Computed values

Compound & Space group & Case & Theory & Remark & Result \\
\hline
Q³ α-cristobalite SiO₂(101) surface (4.9 SiOH nm⁻²) & - & band of the bend of OH bonded to Si (mixed with the motion of the slab's own bonds; the lower in wavenumber of 2 such; one mode per cell) at the reacting site after the step O-HfBr3* + NH3 → O-HfBr2(NH2)* + HBr (earlier: HfBr4 binds at O-H and loses Br as HBr), slab model with a cell area of 1.6 nm² & DFT (PBEsol) & such values missed their lab check in r2SCAN+rVV10; another conformer than in r2SCAN+rVV10; the product may have lower forms; less sure, as it couples to atoms that were held & harmonic frequency 865 cm-1 \\
rhombohedral perovskite LaAlO₃ & - & Zn in an interstitial position (Znᵢ), best-case growth conditions for incorporation, μ_Zn = 0 eV with the elemental standard state as zero & r2SCAN with HSE06 band edges & a lower state may be missing; the defect may not keep this charge in a larger cell; not checked against measurements & charge-state -2 formation energy (EF at the VB maximum) 20.00 eV \\
baddeleyite-type HfO₂ & - & H-W pair (Hᵢ–W_{Hf}), N↑ − N↓ equivalent to 1 μB at q = +2 and 2 μB at q = +1, higher-lying local minimum at q = +1 & HISS & the pair isn't bound at some charges; such values missed their lab check & photon energy of vertical emission on electron capture at charge +2, if radiative 1.80 eV; vertical excitation energy from the defect level to the CBM, initial charge state +1 3.92 eV \\
α-Al₂O₃ & - & Cl-C pair (Cl_{O}–C_{Al}), charge +1, C1 symmetry, local vibrational mode: the highest of 3, mainly a stretch of O-C & PBEsol at r2SCAN's lattice & its lab check passed, but had no case like this & harmonic vibrational frequency 1154 cm-1 \\
the aqueous cleavage of the Si-Si bond of SiH3-SiH3 (a cluster model of silicon) by HF2⁻ & - & 2 further explicit waters, etchant at 1 mol/L, an alternative to the lowest path found, associative path & ωB97M-V/SMD//B3LYP-D4 & this method missed its lab check & overall free-energy barrier ΔG‡ (25 °C, largest climb from the reactants or any earlier minimum) 93.6 kJ/mol \\
a single Ta adatom on Ru(10-10) & - & - & DFT (PBEsol) & - & minimum adatom–Ru distance at the TS of the lowest-barrier hop 2.28 Å; height above the topmost atom of the clean surface at the saddle point of the lowest-barrier hop 1.41 Å; Bader charge at the transition state of the lowest-barrier hop 0.84 e; absolute value of the Hirshfeld-projected spin moment on the adatom, easiest-hop TS 0.00 μ_B \\
P-doped amorphous SiO2 (PSG) with eight Si atoms for every P atom (simulation cell Si₃₂P₄O₇₄) & - & reaction Si-O + CH3OH → Si-OCH3 + H-O of one molecule with one Si-O bond, host alone without the guest molecule, one representative 1.61 Å bond in a 132° Si–O–Si linkage, with 4 O ligands on the Si to be attacked and 2 Si on the leaving O & r2SCAN+rVV10 & the glass is a bond-switching model & net atomic charge on the attacked Si (Bader) 3.27 e; net atomic charge of the leaving O from Bader analysis -1.63 e \\
a-InGaZnO₄ with 6.9 surface OH sites per nm² & - & band of the Al-O stretch of O bonded to Al, C and Ga (mixed with the skeletal bend at O bonded to Al, C and Ga; one mode per cell) at the reacting site after the step O-AlMe(OiPr)* + H2O → O-Al(OH)(OiPr)* + CH4 (earlier: AlMe2(OiPr) monomer binds at O-H and loses Me as CH4), slab model with a cell area of 1.2 nm² & DFT (PBEsol) & such values missed their lab check in r2SCAN+rVV10; one small patch, and a learned potential made the glass; the product may have lower forms & harmonic frequency 647 cm-1 \\
hydroxylated (1̄11) surface of monoclinic ZrO₂ with 4.5 bridging OH groups per nm² & - & O atom (bonded to C, and to Zr of the surface) of intact adsorbed benzaldehyde, coverage = 0.75/nm2 & PBEsol ΔSCF on r2SCAN+rVV10 geometries & its lab check passed, but had no case like this; a bond of the surface opens & EB(O 1s) (adsorbate-free surface E_vac = 0, calibrated to one experimental line) 535.55 eV; O 1s BE shift from the substrate signal 0.72 eV \\
bare β-Ga₂O₃ (010) surface & - & Cl atom (in Cl2Si; bonded to Si; one of 2 alike) of reacted SiCl4 (split into Cl2Si (on O) and 2 × Cl (on Ga)), coverage = 0.73/nm2 & r2SCAN ΔSCF on r2SCAN+rVV10 geometries & not checked against measurements; the surface is metastable, as it has a lower form; other products may be lower & ΔBE(Cl 2p3/2) vs. Cl bonded to Si in SiCl₄(g) -1.11 eV; initial-state component of the Cl 2p3/2 binding energy shift with respect to Cl bound to Si in gaseous SiCl₄ -0.06 eV; core-hole screening part of the Cl 2p3/2 CLS relative to Cl bonded to Si in an isolated SiCl₄ molecule -1.05 eV \\
BN & F-43m & C on B's site next to Si on B's site, charge +1, spin 1/2, about Cs symmetry, nucleus: C with 3 N at 1.45 Å, part of the defect and with the most spin & r2SCAN on HSE06 geometries & this charge is never the stable one & spin-up minus spin-down electron count in the atom's Voronoi cell 0.619 electrons \\
TaSi₂ & P6₂22 & free-standing [0001] NW (diameter 0.65 nm), 15 atoms/cell, cell formula Ta₅Si₁₀, 300 K, I ∥ wire axis, site-projected within atomic spheres & DFT (r2SCAN) & partly reconstructed from the ideal cut & proportion of the total ballistic conductance G_bal on atoms with reduced coordination 89.0 % \\
single W adatom on Mo(110) with Ti in a quarter of its top layer & - & - & r2SCAN+rVV10 & the added element's arrangement is assumed & minimum adatom–Mo distance at the TS of the lowest-barrier hop 2.31 Å; height above the topmost atom of the clean surface at the saddle point of the lowest-barrier hop 1.76 Å; Bader charge at the transition state of the lowest-barrier hop -0.38 e; absolute value of the Hirshfeld-projected spin moment on the adatom, easiest-hop TS 0.00 μ_B \\
amorphous In-Ga oxide (In:Ga = 1:5) & - & H atom (neighbours Ga at 1.54 Å (which has 3 O); nearest O at 2.59 and 2.77 Å) at an O vacancy holding one H (charge -1; as H on metal; the missing O was bonded to 1 In and 2 Ga; nearest metals Ga at 1.7 Å, In at 1.9 Å, Ga at 2.1 Å, Ga at 3.1 Å and Ga at 3.6 Å) & DFT (r2SCAN) & such values missed their lab check, which had only other elements; a learned potential made the glass; metals trap two of the electrons, and in HSE06 such forms are almost never as stable as charge +1 & ²H quadrupole coupling constant C_Q 0.080 MHz; quadrupolar asymmetry parameter ηQ 0.01 \\
bare zinc-blende ZnS(110) & - & C atom (bonded to 3 H and C) of intact adsorbed EtSH, coverage = 0.82/nm2 & r2SCAN on r2SCAN+rVV10 geometries & - & Bader effective charge of carbon in the ground state -0.03 e; Bader charge of C with the core hole (hole charge included) -1.12 e; change in adsorbate Bader electron population from the ground state to the core-hole state (overestimates electron transfer) 0.13 \\
non-crystalline In-Zn oxide of metal composition In:Zn = 1:2 & - & Zn atom (bonded to 4 O; 3.22 Å from the defect) at an O vacancy (charge +2; the missing O was bonded to 3 In and 1 Zn; nearest metals In at 2.2 Å, Zn at 2.2 Å, In at 2.5 Å, In at 2.5 Å and Zn at 3.2 Å) & DFT (r2SCAN) & such values missed their lab check; a learned potential made the glass; includes a lasting rearrangement of the glass & zinc-67 quadrupolar coupling C_Q 24.6 MHz; quadrupolar asymmetry parameter ηQ 0.49 \\
reaction Co(Me-amd)2* → Co(CH3NC(CH3)NCH2)(Me-amd)* + H* on Co/Si-terminated CoSi(100) precovered with 14.1 Si per nm² & - & 1.56 nm² cell, Me-amd: N,N'-dimethylacetamidinate & harmonic transition-state theory on rev-vdW-DF2 & this method missed its lab check on clean surfaces' barriers; the surface itself rearranges; may be too fast, as any rise to the separated fragments isn't counted & log₁₀ of the forward rate constant kf (s⁻¹) at 200 °C -0.2; log₁₀ of the forward rate constant kf (s⁻¹) at 300 °C 2.1; log₁₀ of the forward rate constant kf (s⁻¹) at 400 °C 3.7; log₁₀ of the surface reaction probability per collision from the gas phase at 300 °C 0.0 \\
F-covered RuAl(110) (4.0 F/nm² on the terrace) & - & etch step *RuF3 + *F → RuF4(g) (the Ru is an adatom, and takes F from the terrace), in-plane supercell area: 1.00 nm2 & r2SCAN+rVV10 & not checked against measurements; a structure isn't fully relaxed; r2SCAN+rVV10's magnetism here may be an artefact & reaction energy with the product kept adsorbed in its lowest-energy geometry found 0.15 eV \\
atomic N adsorbed on Si-terminated NbSi₂(101̄2) precovered with 3.9 Si per nm² & - & periodic surface cell of 1.53 square nanometres & RPBE//rev-vdW-DF2 & the same calculation in rev-vdW-DF2 missed its lab check on clean surfaces; the surface itself rearranges; the search may have missed a lower arrangement of the layer & formation energy ΔEf with respect to gaseous NH₃ and H₂ 0.24 eV; shift in adsorption energy vs. the clean surface (positive if weaker) 0.18 eV \\
wurtzite ZnO with Al on 4.17% of the cation sites and compensating vacancies on 2.08% of the cation sites & - & stress-free, one quasi-random Zn45Al2O48 cell, single domain & DFT (PBEsol) & not checked against measurements; the gap is narrow, which makes responses unsure & elastic constant C11 193 GPa; elastic constant C12 115 GPa; elastic constant C13 101 GPa; elastic constant C33 203 GPa; elastic constant C44 36 GPa \\
AlH2(iPr-amd) adsorbed on Cu(111) & - & iPr-amd: N,N'-diisopropylacetamidinate & detailed balance with unit sticking on r2SCAN+rVV10//rev-vdW-DF2 & the same calculation in rev-vdW-DF2 missed its lab check on binding energies; some starts fell apart, so it may be short-lived & log₁₀ of the desorption rate coefficient in s⁻¹ at 300 °C -1.9; log₁₀ of the desorption rate coefficient in s⁻¹ at 400 °C 1.0 \\
Rh & Fm-3m & randomly placed V atoms on Rh sites, 2.9 per 100 lattice sites & DFT (PBEsol) & - & closest V···V contact 2.81 Å; minimum interatomic distance r_min for V-Rh pairs 2.56 Å; closest Rh···Rh contact 2.59 Å \\
lanthanum and molybdenum co-doped ZrO₂, monoclinic P21/c polymorph, 12.5% and 6.25% of cation sites respectively & - & relaxed lattice parameters and positions (zero stress), one Zr₂₆La₄Mo₂O₆₄ SQS, no configurational averaging & DFT (r2SCAN) & not checked against measurements; the monoclinic phase is strongly distorted & average high-frequency dielectric constant ε∞ 4.93 \\
decomposition of Al(CH₃)₃I* to Al(CH₃)₃* + I* over aluminum-terminated Al₃Ta(110) with preadsorbed carbon (8.6 atoms/nm²) & - & periodic surface cell of 1.4 square nanometres & harmonic transition-state theory on optB88-vdW//rev-vdW-DF2 & the same calculation in rev-vdW-DF2 missed its lab check on clean surfaces' barriers; the surface itself rearranges; the layer rearranges into a lower form than its reference; an adsorbate has partly split; the layer has a lower arrangement that the search missed; counts from the reactant's rearranged layer; may include a further rebuilding of the surface; the saddle is mainly another motion than the bond's breaking & log₁₀ of the forward rate constant kf (s⁻¹) at 200 °C 10.4; log₁₀ of the forward rate constant kf (s⁻¹) at 300 °C 10.7; log₁₀ of the forward rate constant kf (s⁻¹) at 400 °C 11.0 \\